* β-gallium oxide (space group C2/m), silicon–carbon complex (Si_Ga–C_O), q = 0, 3-coordinate O and 4-coordinate Ga sites, point group C1: PBEsol at r²SCAN's lattice ⟨d(Si–O)⟩ over 3 O neighbors of the defect Si 1.685 Å, bond length r(C–Si) in the defect centre 1.778 Å